Compound, Symmetry, Functional, Result
rhombohedral Ca2ZrSnO6 (calcium zirconium tin oxide), No. 146, r2SCAN meta-GGA, square root of the per-axis mean-square displacement (MSD) of Ca at 0 K 0.048 Å; square root of the per-axis mean-square displacement (MSD) of Zr at 0 K 0.032 Å; square root of the per-axis mean-square displacement (MSD) of Sn at 0 K 0.029 Å; square root of the per-axis mean-square displacement (MSD) of O at 0 K 0.057 Å
AgFe3(SO4)2(OH)6, R-3m, r2SCAN+U, square root of the per-axis mean-square displacement (MSD) of Ag at 0 K 0.058 Å; square root of the per-axis mean-square displacement (MSD) of Fe at 0 K 0.042 Å; square root of the per-axis mean-square displacement (MSD) of H at 0 K 0.135 Å; square root of the per-axis mean-square displacement (MSD) of S at 0 K 0.042 Å; square root of the per-axis mean-square displacement (MSD) of O at 0 K 0.062 Å